First-principles data

* am-InGaZnO$_4$, O atom (bonded to 2 In and 2 Ga; 4.00 Å from the defect) at interstitial H (charge +1; as a hydroxyl; nearest metals Ga at 2.5 Å, In at 2.6 Å, In at 2.7 Å, In at 2.9 Å and Ga at 2.9 Å): HSE06 on r2SCAN geometries (remark: such values missed their lab check; a learned potential made the glass; includes a lasting rearrangement of the glass) oxygen-17 quadrupolar coupling C_Q -1.74 MHz